## HfZr2CoCu2Al3 [Amm2]
r2SCAN results
atomic volume: 16.1 Å^3/atom

## La$_4$Zn$_2$InAl [No. 166]
r2SCAN results
atomic volume: 28.2 Å^3/atom

## Ba$_2$IrN [No. 123]
r2SCAN+rVV10 results
atomic volume: 30.4 Å^3/atom

## Sr$_4$Pd$_2$In$_3$ [No. 12]
r2SCAN results
atomic volume: 30.7 Å^3/atom